Computed values

Within PW91, Cd2AsCl (space group P3m1) ([0001] axis strained uniaxially by -2%) is found to have a lowest Γ-point phonon frequency excluding acoustic modes (imaginary reported as negative) of 33.71 cm⁻¹. In2AlNAs2 (space group I-4m2) was studied in PET-MAD-S 1.6 (machine-learned potential), where its lowest Γ-point phonon frequency excluding acoustic modes (imaginary reported as negative) equals 69.05 cm⁻¹. O3-type NaCrS2 was studied in MACE-MPA-0 (machine-learned potential), where its lowest Γ-point phonon frequency excluding acoustic modes (imaginary reported as negative) equals 135.0 cm⁻¹. InGaP2 (space group R3m) (lattice parameters set to InGaAs2 values) was studied in GGA-PBE, where its lowest Γ-point phonon frequency excluding acoustic modes (imaginary reported as negative) equals 70.62 cm⁻¹.